Simulation summary

r²SCAN gives LaCu<sub>2</sub>Si (space group No. 166) an average partial charge on lanthanum by Bader partitioning of 1.39 e, an average partial charge on copper by Bader partitioning of -0.48 e and an average partial charge on silicon by Bader partitioning of -0.44 e.

r2SCAN+rVV10 predicts that LiAsBr4 (space group C2/c) has an E<sub>form</sub> of -0.9 eV per atom.

HSE gives BiRhSe (space group No. 14) a calculated E<sub>gap</sub> of 0.0 eV.

r²SCAN gives Y<sub>4</sub>PdSn<sub>8</sub> (space group No. 25) an average atomic basin volume of yttrium from Bader analysis of 17.4 Å³, an average atomic basin volume of palladium from Bader analysis of 23.1 Å³ and an average atomic basin volume of tin from Bader analysis of 30.0 Å³.

r2SCAN+rVV10 gives MgTlP (space group No. 166) an ε″ (interband, 0.5 eV) of 0.00, an ε″ (interband, 0.75 eV) of 0.16, an ε″ (interband, 1 eV) of 0.14, an ε″ (interband, 1.25 eV) of 0.27, an ε″ (interband, 1.5 eV) of 0.82 and an ε″ (interband, 2 eV) of 5.6.

r²SCAN predicts that YScZn<sub>4</sub> (space group No. 71) has a nearest-neighbour spacing d(Zn–Zn) of 2.52 Å, a d<sub>NN</sub>(Sc–Zn) of 2.98 Å and a d<sub>NN</sub>(Y–Zn) of 2.99 Å.

r²SCAN predicts that CaLa<sub>5</sub>Ir<sub>4</sub> (space group No. 12) has an unscreened Drude ħω_p of 2.68 eV, a smallest principal Drude plasma energy ħω_p of 2.31 eV, a lowest plasmon energy of 11.26 eV, an opaque-surface solar absorptance α<sub>sol</sub> of 48 %, a light transmittance τ<sub>v</sub> of a 10 nm layer of 25 % and a spectral width of the indefinite-permittivity range of 0.00 eV.

r²SCAN predicts that BaRhIn<sub>4</sub> (space group No. 51) has a bare plasma frequency ω<sub>pl</sub> of 3.44 eV, a r.m.s. Fermi speed of 6.43 ×10⁵ m/s, a ρ<sub>0</sub> × λ of 28.1 ×10⁻¹⁶ Ω m², a plasma frequency along the direction where it is lowest of 2.89 eV, a maximum plasma frequency of 4.05 eV and a resistivity scaling figure of merit ρλ for the best axis of 20.9 ×10⁻¹⁶ Ω m².

r²SCAN predicts that half-Heusler LuPtSb (space group No. 216) has a splitting of the top two valence bands of 0.00 eV.

r2SCAN+rVV10 predicts that C8H24Cl2N2O (space group C2/c) has an atomic volume of 8 Å³/atom.

r²SCAN gives Y<sub>2</sub>GaS (space group No. 63) a G of 54.4 GPa, an elastic modulus (E) of 134 GPa, a Poisson coefficient of 0.23, a calculated density of 5.16 g/cm³, a bulk modulus under hydrostatic loading of 83.7 GPa and a universal elastic anisotropy index of 0.61.

HSE predicts that Rb<sub>2</sub>NaScBr<sub>6</sub> (space group No. 225) has a calculated E<sub>gap</sub> of 4.5 eV.

r²SCAN predicts that SmCo2B2 (space group I4/mmm) has a B<sub>0</sub> of 154 GPa.

r²SCAN predicts that Y3CuAl3 (space group C2/m) has a DOS(E<sub>F</sub>) of 0.63 per eV per atom.

r²SCAN gives BaPt2Cu (space group R3m) a magnitude of e²qQ/h at the Cu site of 38.2 MHz and a highest ν<sub>NQR</sub>(Cu) of 19.1 MHz.

r²SCAN predicts that CaLa<sub>2</sub>Al<sub>9</sub> (space group No. 166) has a B<sub>0</sub> of 68 GPa.